crystal, symmetry, case, method, remark, result
Ag16AlB15Se32, I-4, (101) surface, DFT (r2SCAN), perhaps lowered by a distortion, surface formation energy 0.28 J/m2
Y₅Ir₂Te₂, #64, -, DFT (r2SCAN), -, crystal density 7.63 g/cm³; energy relative to competing phases 16 meV per atom; cohesive energy per atom 5.57 eV atom⁻¹; electronic DOS g(EF) 0.47 per eV per atom
orthorhombic praseodymium gallate, -, -, hybrid DFT (HSE06), 4f levels left out, calculated Eg^dir 5.56 eV; calculated Eg^SOC 5.52 eV
Ba2Cu2HfSe5, C2/m, -, r2SCAN+rVV10, -, E_form -1.51 eV atom⁻¹